- Ga$_{2}$Y$_{2}$Sr (space group P4/mbm): r2SCAN meta-GGA 4d-projected local density of states at the Fermi level per eV per yttrium atom 0.76, 4d-projected local density of states at the Fermi level per eV per strontium atom 0.33, 4s-projected local density of states at the Fermi level per eV per gallium atom 0.010, 4p-projected local density of states at the Fermi level per eV per gallium atom 0.38
- Zn$_{2}$La$_{6}$C (space group P2$_{1}$/c): r2SCAN meta-GGA 5d-projected local density of states at the Fermi level per eV per lanthanum atom 0.82, 4f-projected local density of states at the Fermi level per eV per lanthanum atom 0.079, 3d-projected local density of states at the Fermi level per eV per zinc atom 0.011, 2p-projected local density of states at the Fermi level per eV per carbon atom 0.19
- NiYC (space group P4$_{2}$/mmc): r2SCAN meta-GGA 4d-projected local density of states at the Fermi level per eV per yttrium atom 0.24, 3d-projected local density of states at the Fermi level per eV per nickel atom 0.49, 2p-projected local density of states at the Fermi level per eV per carbon atom 0.28
- V2CoRh3 (space group Cmmm): r2SCAN meta-GGA 3d-projected local density of states at the Fermi level per eV per vanadium atom 0.75, 3d-projected local density of states at the Fermi level per eV per cobalt atom 1.04, 4d-projected local density of states at the Fermi level per eV per rhodium atom 0.35
- MnP-type PdGe: r2SCAN meta-GGA 4d-projected local density of states at the Fermi level per eV per palladium atom 0.17, 4s-projected local density of states at the Fermi level per eV per germanium atom 0.073, 4p-projected local density of states at the Fermi level per eV per germanium atom 0.25
- Ag$_{7}$Pd (space group Fm-3m): r2SCAN meta-GGA 4d-projected local density of states at the Fermi level per eV per palladium atom 0.15, 4d-projected local density of states at the Fermi level per eV per silver atom 0.031
- Y2Mn2Co15 (space group R-3m): r2SCAN meta-GGA 4d-projected local density of states at the Fermi level per eV per yttrium atom 0.33, 3d-projected local density of states at the Fermi level per eV per manganese atom 0.26, 3d-projected local density of states at the Fermi level per eV per cobalt atom 0.55
- Al$_{2}$Nb$_{2}$Ti (space group P4/mbm): r2SCAN meta-GGA 3d-projected local density of states at the Fermi level per eV per titanium atom 0.99, 4d-projected local density of states at the Fermi level per eV per niobium atom 1.00, 3p-projected local density of states at the Fermi level per eV per aluminum atom 0.097
- GaZn$_{7}$Ag$_{3}$ (space group P3m1): r2SCAN meta-GGA 4d-projected local density of states at the Fermi level per eV per silver atom 0.030, 3d-projected local density of states at the Fermi level per eV per zinc atom 0.008, 4s-projected local density of states at the Fermi level per eV per gallium atom 0.088, 4p-projected local density of states at the Fermi level per eV per gallium atom 0.33
- BeHgPO$_{4}$ (space group Pna2$_{1}$): r2SCAN meta-GGA 5d-projected local density of states at the Fermi level per eV per mercury atom 0.012, 3p-projected local density of states at the Fermi level per eV per phosphorus atom 0.001, 2p-projected local density of states at the Fermi level per eV per oxygen atom 0.019
- NiCa (space group R-3m): r²SCAN+rVV10 3d-projected local density of states at the Fermi level per eV per calcium atom 0.38, 3d-projected local density of states at the Fermi level per eV per nickel atom 0.61
- IrYPO (space group P4/nmm): r2SCAN meta-GGA 4d-projected local density of states at the Fermi level per eV per yttrium atom 0.12, 5d-projected local density of states at the Fermi level per eV per iridium atom 0.27, 3p-projected local density of states at the Fermi level per eV per phosphorus atom 0.29, 2p-projected local density of states at the Fermi level per eV per oxygen atom 0.032
- Sn$_{3}$Pt$_{12}$Co (space group P4/mmm): r2SCAN meta-GGA 3d-projected local density of states at the Fermi level per eV per cobalt atom 0.46, 5d-projected local density of states at the Fermi level per eV per platinum atom 0.54, 5s-projected local density of states at the Fermi level per eV per tin atom 0.023, 5p-projected local density of states at the Fermi level per eV per tin atom 0.068
- RuZr$_{4}$Sc (space group C2/m): r2SCAN meta-GGA 3d-projected local density of states at the Fermi level per eV per scandium atom 0.64, 4d-projected local density of states at the Fermi level per eV per zirconium atom 0.77, 4d-projected local density of states at the Fermi level per eV per ruthenium atom 0.26
- PdRhNiTa (space group Pmmm): r2SCAN meta-GGA 5d-projected local density of states at the Fermi level per eV per tantalum atom 0.25, 3d-projected local density of states at the Fermi level per eV per nickel atom 0.090, 4d-projected local density of states at the Fermi level per eV per rhodium atom 0.060, 4d-projected local density of states at the Fermi level per eV per palladium atom 0.045
- Zr$_{6}$C$_{2}$N (space group P4$_{2}$/mnm): r2SCAN meta-GGA 4d-projected local density of states at the Fermi level per eV per zirconium atom 0.81, 2p-projected local density of states at the Fermi level per eV per carbon atom 0.13, 2p-projected local density of states at the Fermi level per eV per nitrogen atom 0.076